Calculated properties

HISS run on ScHfN2 (P6_3/mmc), C replacing N, 1 in every 16 substituted finished: DOS within ~0.4 eV of EF = 0.204 states/eV per atom
HSE06 hybrid DFT run on NbNiSn (F-43m), (110)-oriented surface, 10.5 Å thick film (remark: doubtful: it includes the strain energy of another functional's geometry) finished: surface energy σ = 1.53 J m-2
DFT (PBEsol) run on KRuPb2O6 (P2_1/c) finished: bulk modulus B = 64 GPa
DFT (PBEsol) run on CoNi2Cu2Al5 (P4mm), (110)-oriented surface, 8.2 Å thick film finished: theoretical VBM–CBM gap = 0.00 eV
PBEsol+DMFT run on LiCrS2 (C2/m), neutral Li vacancy, 32-atom cell finished: maximum PM-phase persistent d-shell moment = 2.958 Bohr magnetons, max. instantaneous d moment = 3.202 Bohr magnetons
DFT-LDA run on MoReS3Te (Pm), sheet, 1 layer (remark: doubtful) finished: E_vac − EF = 4.13 eV
AM05 run on WO3 (P63cm), N substituting for O (next to 1 W), 1 in 18 (remark: doubtful) finished: theoretical widest gap in the density of states around EF = 1.068 eV; vs measured: undoped WO3 (phase not stated): band gap 2.8 eV (orthorhombic)
r2SCAN meta-GGA run on Sc7NiBr12 (R-3) finished: length of lattice vector a = 13.93 Å, cell parameter along the c axis = 9.517 Å
HSE06 hybrid DFT run on Ti3Co2Au3 (P-62m), (10-10)-oriented surface, 11.8 Å thick film (remark: doubtful: it includes the strain energy of another functional's geometry) finished: surface energy σ = 2.55 J m-2
PET-OMat-S (machine-learned potential) run on MgNiSi (P4/nmm) finished: single-crystal elastic constant C44 = 35.66 GPa, Hill-averaged Poisson ratio = 0.316, polycrystalline longitudinal elastic wave velocity vl = 5.848 km/s, shear sound speed (polycrystalline) = 3.030 km/s, Debye temperature ΘD from the average sound velocity = 407.4 K
SOGGA run on In2Se (Cmcm), (001) surface, 12.0 Å film (remark: doubtful: it includes the strain energy of another functional's geometry) finished: surface energy σ = 0.28 J m-2
r²SCAN+rVV10+SOC run on Ca2MgPt2 (Immm), (100)-oriented surface, 8.6 Å thick film (remark: doubtful) finished: DOS within ~0.2 eV of EF = 0.416 states/eV per atom
r²SCAN+rVV10 run on Ga7P3As4 (R3), Hg substituting for Ga (site 3 of 3), 1 in 14 (remark: doubtful: it includes the strain energy of another functional's geometry) finished: energy of substitution = 2.09 eV
HSE06 hybrid DFT run on Zr4Ta2C5 (C2/m) finished: DOS within ~0.4 eV of EF = 0.232 states/eV per atom
DFT (PBEsol) run on Cs2TiF4Cl2 (C2/m), (010) surface, 13.7 Å film finished: VBM depth below vacuum = 7.13 eV
PET-OMat-S (machine-learned potential) run on BaRuIrAs2 (I-4m2) finished: atomic volume = 22.0 Å3/atom